r²SCAN run on Nb1 Rh1 in P2/m, monoclinic, Co atom occupying a Rh lattice site (CoRh) (site 2 of 2), sublattice concentration 1/12 finished: cell parameter a = 4.851 Å, lattice constant b = 2.831 Å, c = 7.016 Å, average nearest-neighbor distance at the 12-coordinate dopant site = 2.754 Å, volume change per atom = -0.743 %
r²SCAN run on Pb1 Te2 in I4/mcm, tetragonal finished: cell parameter a = 7.049 Å, c = 8.165 Å
r2SCAN+D3(BJ) run on ordered HfS1.5Se0.5 in P3m1, trigonal finished: cell parameter a = 3.660 Å, c = 23.85 Å
r²SCAN run on Hg5S2Te3 in I-4m2 finished: cell parameter a = 4.477 Å, c = 31.45 Å